the anatase polymorph of TiO₂ with substitution of 1 Ti by In and 1 O by F in every 8 formula units (lowest arrangement found, stress-free, space group Cmm2) was studied in r²SCAN+rVV10 (remark: not checked against measurements), where its smallest of the lattice parameters a, b and c equals 3.782 Å, its median cell edge length equals 3.797 Å, its max(a, b, c) equals 9.919 Å, its cell volume per formula unit equals 35.61 Å³ and its greatest distance of any atom from its ideal site equals 0.53 Å.